Simulation summary

LaGa(BO3)2 (R-3) was studied in r²SCAN, where its density ρ equals 4.93 g/cm^3, its decomposition energy (negative if stable) equals 21 meV per atom and its E_coh per atom equals 6.45 eV per atom.
Within r²SCAN, Mg2Ge3O8 (C2/m) is found to have a density ρ of 4.88 g/cm^3, a decomposition energy (negative if stable) of 37 meV per atom and an E_coh per atom of 5.10 eV per atom.
La2NiIr3 (R-3m) was studied in r²SCAN, where its density ρ equals 13.81 g/cm^3, its E_coh per atom equals 6.33 eV per atom and its DOS at the Fermi level equals 0.569 per eV per atom.
Within r²SCAN+rVV10, (BF3)3(OF2)2 (C2) is found to have a density ρ of 2.25 g/cm^3, a decomposition energy (negative if stable) of 34 meV per atom and an E_coh per atom of 3.98 eV per atom.
Zn2NCl (Pna21) was studied in r²SCAN, where its density ρ equals 4.44 g/cm^3, its decomposition energy (negative if stable) equals -109 meV per atom and its E_coh per atom equals 2.90 eV per atom.
Within r²SCAN, Co3RuB5 (P-1) is found to have a density ρ of 7.68 g/cm^3, a decomposition energy (negative if stable) of 158 meV per atom, an E_coh per atom of 5.85 eV per atom and a DOS at the Fermi level of 0.39 per eV per atom.
Within GGA-PBEsol, La2Y (P63/mcm) is found to have a density ρ of 6.10 g/cm^3, a decomposition energy (negative if stable) of 36 meV per atom and a DOS at the Fermi level of 1.42 per eV per atom.
CdSbAs (I212121) was studied in r²SCAN, where its density ρ equals 6.03 g/cm^3, its decomposition energy (negative if stable) equals 4 meV per atom and its E_coh per atom equals 2.27 eV per atom.
Within r²SCAN+rVV10, Rb2MgSnTe4 (I-42m) is found to have a density ρ of 4.79 g/cm^3, a decomposition energy (negative if stable) of -31 meV per atom and an E_coh per atom of 3.05 eV per atom.
MnFeNi6 (Fm-3m) was studied in r²SCAN, where its density ρ equals 8.75 g/cm^3, its decomposition energy (negative if stable) equals -1 meV per atom, its E_coh per atom equals 4.64 eV per atom and its DOS at the Fermi level equals 0.43 per eV per atom.
MgFeCo2 (Fm-3m) was studied in r²SCAN, where its density ρ equals 6.75 g/cm^3, its decomposition energy (negative if stable) equals 202 meV per atom, its E_coh per atom equals 3.87 eV per atom and its DOS at the Fermi level equals 0.84 per eV per atom.
When NaVO3 (β, metamunirite, Pnma) is measured, the density is 2.92 g/cm³ (calculated from unit cell, X-ray). NaVO3 (R3c) was studied in r²SCAN, where its density ρ equals 3.79 g/cm^3, its decomposition energy (negative if stable) equals 62 meV per atom and its E_coh per atom equals 5.28 eV per atom.